DFT results

gaseous Ru(NH2)3, name: triamidoruthenium | B2GP-PLYP-D3(BJ)//ωB97X-D3(BJ) (remark: not checked against measurements; a ground state's spin is unsure) | adiabatic ionization energy (AIE) 7.33 eV
gaseous ScF, name: scandium monofluoride | r2SCAN-D4//ωB97X-D3(BJ) | adiabatic ionization energy (AIE) 6.48 eV
gaseous Mo(CO)2(PH3), name: dicarbonyl(phosphine)molybdenum | PBE0-D3(BJ)//ωB97X-D3(BJ) (remark: not checked against measurements; a ground state's spin is unsure) | adiabatic ionization energy (AIE) 7.10 eV
gaseous La(OMe), name: methoxolanthanum | PBE0-D3(BJ)//ωB97X-D3(BJ) (remark: not checked against measurements) | adiabatic ionization energy (AIE) 5.24 eV | vertical electron affinity (VEA) 0.46 eV | adiabatic electron affinity (AEA) 0.49 eV | vertical electron detachment energy of the anion 0.59 eV
gaseous AlH2(nBu), name: butyldihydridoaluminium | r2SCAN-D4//ωB97X-D3(BJ) | adiabatic ionization energy (AIE) 8.32 eV
gaseous GeCl3Br, name: bromotrichlorogermane | CCSD(T)//ωB97X-D3(BJ) (remark: not checked against measurements) | adiabatic ionization energy (AIE) 10.93 eV | vertical electron affinity (VEA) 0.76 eV | adiabatic electron affinity (AEA) 1.92 eV | vertical electron detachment energy of the anion 3.42 eV
gaseous AsCl3, name: arsenic trichloride | B2GP-PLYP-D3(BJ)//ωB97X-D3(BJ) (remark: not checked against measurements) | adiabatic ionization energy (AIE) 10.33 eV | adiabatic electron affinity (AEA) 1.78 eV | vertical electron detachment energy of the anion 3.79 eV
gaseous Pt(CO)2(OH2), name: aquadicarbonylplatinum | PBE0-D3(BJ)//ωB97X-D3(BJ) (remark: not checked against measurements; a structure keeps a stray imaginary mode) | adiabatic ionization energy (AIE) 7.93 eV
gaseous In(OiPr)2, name: diisopropoxoindium | B2GP-PLYP-D3(BJ)//ωB97X-D3(BJ) (remark: not checked against measurements; the ion is at best metastable) | adiabatic ionization energy (AIE) 6.86 eV
gaseous SnCl3(OiPr), name: trichloro(isopropoxo)tin | PBE0-D3(BJ)//ωB97X-D3(BJ) (remark: not checked against measurements; the ion is at best metastable) | adiabatic ionization energy (AIE) 9.47 eV
gaseous GaMe(NH2)2, name: diamido(methyl)gallium | PBE0-D3(BJ)//ωB97X-D3(BJ) (remark: not checked against measurements) | adiabatic ionization energy (AIE) 8.48 eV
gaseous PH2Br, name: bromophosphine | B2GP-PLYP-D3(BJ)//ωB97X-D3(BJ) (remark: not checked against measurements) | adiabatic ionization energy (AIE) 9.42 eV | adiabatic electron affinity (AEA) 0.94 eV | vertical electron detachment energy of the anion 2.43 eV
gaseous PH2(CF3), name: (trifluoromethyl)phosphine | CCSD(T)//ωB97X-D3(BJ) (remark: not checked against measurements) | adiabatic ionization energy (AIE) 10.29 eV
gaseous GaCl(NEtMe), name: chloro(ethylmethylamido)gallium | ωB97M-V//ωB97X-D3(BJ) (remark: not checked against measurements; the ion is at best metastable) | adiabatic ionization energy (AIE) 6.91 eV
gaseous SF5Br, name: bromopentafluorosulfur | r2SCAN-D4//ωB97X-D3(BJ) | adiabatic ionization energy (AIE) 10.93 eV
gaseous AlMe2(NMe2), name: (dimethylamido)dimethylaluminium | r2SCAN-D4//ωB97X-D3(BJ) (remark: not checked against measurements) | adiabatic ionization energy (AIE) 7.51 eV